First-principles data

Compound	Symmetry	Case	Theory	Remark	Result
monoclinic ZrO2	P21/c	Re on Zr's site	r²SCAN with HSE06 band edges	spin-orbit coupling matters here, and is left out; less sure for a partly filled d or f shell; the host's gap may be too narrow	transition level above valence band (-1/-3) 4.61 eV; transition level below conduction band (-1/-3) 0.60 eV
iridium interstitial in amorphous CaMgSi2O6	-	averaged over the lowest-energy site in each cell	PBEsol on r²SCAN geometries	not checked against measurements; a learned potential made the glass	transition level above valence band (+3/+1) 1.59 eV; transition level above valence band (+1/0) 2.29 eV; transition level above valence band (0/-1) 2.34 eV
α-alumina	R-3c	Tc replacing Al (TcAl), spin magnetic moments of 2 and 1 μB in charge states 0 and -1, respectively	HISS	this method missed its lab check	transition level above valence band (0/-1) 6.08 eV; transition level below conduction band (0/-1) 3.37 eV
P_O in free-standing monolayer BiOCl	-	-	rev-vdW-DF2	one charge is never the lowest in HSE06 (negative U); such values missed their lab check	transition level above valence band (+1/0) 2.43 eV; transition level below conduction band (+1/0) 0.32 eV; transition level relative to the vacuum level (+1/0) -5.23 eV; transition level above valence band (0/-1) 1.15 eV; transition level below conduction band (0/-1) 1.60 eV; transition level relative to the vacuum level (0/-1) -6.51 eV